Calculations on CdHgS$_{2}$ (Pna2$_{1}$) (-0.75% biaxial strain in the (001) plane) with DFT (r2SCAN) yield an average electron effective mass of 0.09 m₀.
Calculations on Au5AgSb (P4/mmm) (-4.5% biaxial strain in the (100) plane) with PET-OMat-S (machine-learned potential) yield a ΔE vs. the undeformed cell of 23.58 meV per atom and an average in-plane stress (tensile positive) of -4.354 GPa.